Simulation summary

At the r²SCAN level, Rh6Al5Si in Immm shows a 4d-projected electron count per Rh site in the occupied bands of 8.5, a centre of gravity of the occupied Rh 4d states with respect to the Fermi energy of -3.61 eV, a 3p-projected electron count per Al site in the occupied bands of 2.0, a centre of gravity of the occupied Al 3p states with respect to the Fermi energy of -4.94 eV, a 3p-projected electron count per Si site in the occupied bands of 2.6 and a centre of gravity of the occupied Si 3p states with respect to the Fermi energy of -5.45 eV.